Simulation summary

| Crystal | Space group | System | Theory | Remark | Result |
|---|---|---|---|---|---|
| single H atom inserted into amorphous Ti42Si8N50 | - | in one cell, at the highest saddle of the easiest endless path, with nearby atoms N 1.24, Ti 1.89, Ti 1.91, Ti 1.95 Å away, without zero-point energy | RPBE on rescaled r2SCAN geometries | not checked against measurements; for H in metallic glasses such barriers are mostly above the measured ones; a learned potential made the glass | activation energy Q_p for permeation from gaseous H2 on a per-atom basis 1.47 eV; activation energy for diffusion Q_d 1.56 eV |
| InGaZnO4 in the amorphous phase | - | O atom (bonded to 1 In and 2 Ga; to 1 In, 2 Ga and 1 Zn without the defect; 2.83 Å from the defect) at an O vacancy (charge +2; the missing O was bonded to 1 In, 1 Ga and 2 Zn; nearest metals Zn at 2.2 Å, Zn at 2.4 Å, In at 2.4 Å, Ga at 3.0 Å and In at 3.6 Å) | LAK on r2SCAN geometries | such values missed their lab check; a learned potential made the glass; includes a lasting rearrangement of the glass | C_Q(¹⁷O) 4.73 MHz |
| amorphous Zn2SiO4 with one added Na atom | - | +1 charge state, average over supercells | PBEsol on r2SCAN geometries | not checked against measurements; a learned potential made the glass; may be too low, as a lower state was found | barrier for 10 Å migration out of its deepest site 1.82 eV |
| gas-phase reaction between TiF4 and SiH3 yielding TiF3 and SiH3F by abstraction | - | - | transition-state theory with Eckart tunneling on ωB97M-V//ωB97X-D3(BJ) | not checked against measurements | log10 of the ratio of reaction rate to collision rate at 100 °C in the high-pressure limit -6.9; log10 of the ratio of reaction rate to collision rate at 200 °C in the high-pressure limit -6.1; log10 of the ratio of reaction rate to collision rate at 300 °C in the high-pressure limit -5.6; log10 of the ratio of reaction rate to collision rate at 400 °C in the high-pressure limit -5.2 |
| amorphous multicomponent oxide with In, Ga and Zn cations in a mole ratio of 5:1:3 | - | Zn atom (neighbours O at 1.87, 2.02 and 2.31 Å; H at 1.60 Å; nearest metal Zn at 2.88 Å; 1.6 Å from the defect) at an O vacancy holding one H (charge +1; as H on metal; the missing O was bonded to 3 In and 1 Zn; nearest metals Zn at 1.8 Å, In at 2.2 Å, In at 2.3 Å, In at 2.5 Å and In at 3.6 Å) | LAK on r2SCAN geometries | such values missed their lab check; a learned potential made the glass | C_Q (e²qQ/h) of ⁶⁷Zn 39.2 MHz; η (EFG) 0.70 |
| gaseous n-Si4H10⁺ | - | doublet, cation of: tetrasilane | ωB97X-D3(BJ) | - | Si-H bond length (min.) 1.477 Å; length of the longest Si–H bond 1.483 Å; Si–Si bond length 2.389 Å |
| Ne/SiO2 (one atom on a pristine free-standing hexagonal bilayer) | - | - | HSE06-D3(BJ) on r2SCAN+rVV10 geometries | r2SCAN+rVV10 missed its lab check on the few such cases measured; partly strain, at r2SCAN+rVV10's lattice constant | permeation TS energy (gas-phase reference) 0.271 eV; energy difference between the permeation transition state and the physisorbed state 0.306 eV; overall permeation barrier measured from the well inside the opening 0.297 eV |
| clean (110) surface of tantalum | - | surface Ta atom (bonded to 10 Ta, and to 2 C and 2 O of the adsorbate; level with the adsorbate-free surface's top heavy atom) beside the adsorbed product of the step Ru(dmbd)(CO)3 → Ru(dmbd)(CO)2* + CO* (dmbd = 2,3-dimethylbutadiene), areal coverage of 0.81 per square nanometer | r2SCAN on r2SCAN+rVV10 geometries | the product may have lower forms | atoms-in-molecules (AIM) charge on Ta in the ground state 0.71 e; final-state partial charge on Ta from Bader analysis, including the charge of the core hole 0.01 e |
| ZrO2(-111) (monoclinic, hydroxylated, bridging OH at 4.5 nm⁻²) | - | S atom (in C4H9S; bonded to C, and to Zr of the surface; accepting an H bond from O) of reacted BuSH (split into C4H9S (on Zr) and H (on O)), areal coverage of 0.75 per square nanometer | r2SCAN on r2SCAN+rVV10 geometries | other products may be lower | atoms-in-molecules (AIM) charge on S in the ground state -0.60 e; final-state partial charge on S from Bader analysis, including the charge of the core hole -0.33 e; increase in the adsorbate's Bader electron population with the core hole (an overestimate of the charge transfer) 0.30 |
| P4mm PbTiO3(001) ferroelectric capacitor with SrO-terminated SrRuO3(001) top and bottom electrodes in short circuit | - | 25 cation planes thick, ending in TiO2, cubic perovskite SrRuO3 strained to fit the film, abrupt single-domain model, at the interface that the polarization points toward | r2SCAN+rVV10 | not checked against measurements | vertical distance between the outermost film cations and the electrode's surface plane 1.93 Å; buckling of the interfacial electrode plane 0.26 Å; area-normalized Bader charge of the adjacent half-electrode 0.07 e/nm²; mean QTAIM charge of the outermost O atoms in the film -1.29 e; furthest extent of the film's oxygen beyond its last cation layer towards the electrode -0.17 Å |
| pristine p(2×2)-reconstructed Si(100) with buckled dimers | - | C atom (in C2H6N; bonded to 3 H and N; one of 2 alike) of reacted Ta(NMe2)5 (split into C6H18N3Ta (on Si) and 2 × C2H6N (on Si)), areal coverage of 0.85 per square nanometer | HSE06 ΔSCF on r2SCAN+rVV10 geometries | not checked against measurements; other products may be lower | core-level C 1s binding-energy shift (relative to C bonded to 3 H and N in gaseous Ta(NMe2)5) -0.52 eV |
| antipolar Pbca-HfO2 with 12.5% of the host cations replaced by yttrium and 3.12% of the oxygen sites left vacant to compensate | - | zero external stress, random alloy modelled by one Hf28Y4O62 SQS | r2SCAN+rVV10 | - | effective coordination number of Y 6.7; mean Y bond length 2.281 Å; effective coordination number of Hf 6.6; mean Hf bond length 2.126 Å; effective coordination number of O 3.4; mean O bond length 2.137 Å |
| CFO on the (211) surface of iridium | - | - | rev-vdW-DF2 | - | minimum adsorbate–surface O–Ir distance 2.13 Å; minimum adsorbate–surface C–Ir distance 1.96 Å; internal O-C bond length of the adsorbate 1.26 Å; internal C-F bond length of the adsorbate 1.34 Å |
| hydroxylated monoclinic HfO2(-111) surface (2.3 terminal OH/nm², 2.3 bridging OH/nm²) | - | C atom (in CH3O3S; bonded to 3 H and S) of reacted MeSO3H (split into CH3O3S (on Hf) and H (on O)), areal coverage of 0.76 per square nanometer | r2SCAN on r2SCAN+rVV10 geometries | other products may be lower | atoms-in-molecules (AIM) charge on C in the ground state -0.17 e; final-state partial charge on C from Bader analysis, including the charge of the core hole -1.18 e; increase in the adsorbate's Bader electron population with the core hole (an overestimate of the charge transfer) 0.13 |
| CuAu-I ordered InGaAs2 | P-4m2 | C migration by the interstitial mechanism, an ordered alloy, path: the lowest for long-range travel within one plane, charge +2 | r²SCAN | a rival form or path lies close; not checked against measurements | activation energy for migration under hydrostatic strain, volume change -1.5% 0.975 eV; activation energy for migration under hydrostatic strain, volume change +1.5% 0.931 eV; migration energy at -2% biaxial strain in the (001) plane 0.913 eV; migration energy at +2% biaxial strain in the (001) plane 0.997 eV; E_m under uniaxial stress along [100] (tetragonal axes) at -1% strain, most favourable orientation 0.898 eV; E_m under uniaxial stress along [100] (tetragonal axes) at +1% strain, most favourable orientation 0.920 eV |
| the reaction Ru(Me-amd)2(CO)2* → Ru(Me-amd)(CO)2* + Me-amd* on Al-terminated RuAl(100) | - | Me-amd: N,N'-dimethylacetamidinate | rev-vdW-DF2 | the saddle is mainly another motion than the bond's breaking | stretched Ru-N bond length in the TS geometry (bond breaking) 2.28 Å; rigid-slab imaginary frequency at the first-order saddle point, given as a positive number 56 cm^-1; net Bader charge of the adsorbate at the transition state -1.99 e; ZPE correction to E_a,fwd -0.01 eV |